[DFT-PBE] CsFe2As2 in I4/mmm, (101) surface, 7.2 Å film (remark: doubtful: it includes the strain energy of another functional's geometry): surface formation energy = 0.68 J/m2
[PET-OMat-S (machine-learned potential)] IrCoGe2(100) surface in #4, 4.7 Å thick layer: surface formation energy = 1.02 J/m2
[DFT-PBEsol] HgMg3S2Se2(11-20) surface in #156, 4.1 Å thick layer: surface formation energy = 0.26 J/m2
[DFT (LDA)] K2AgTaS4(010) surface in #70, 10.1 Å thick layer (remark: doubtful: it includes the strain energy of another functional's geometry): surface formation energy = 0.29 J/m2